First-principles data

According to r²SCAN molecular dynamics, the recoil ejection of NH4 from the surface of aminated monoclinic HfO2(001), with 3.8 bridging NH2 and 3.8 bridging OH per nm², then modified (added HCl: 5.7 per nm²) (kick along the outward normal to the group NH4 as a whole, which has no covalent bonds to the surface and whose N lies 0.54 Å below the highest atom, 1.06 nm² cell at 0 K, one trajectory after a recoil of 1.122 eV, the departing fragment being the kicked atoms with any ligands that hung on them, less any that have broken away) (remark: may be off, as the trajectory didn't conserve energy well) has a sum of the atomic-sphere magnetic moments of the departing fragment at 175.3 fs of 0.00 μ_B.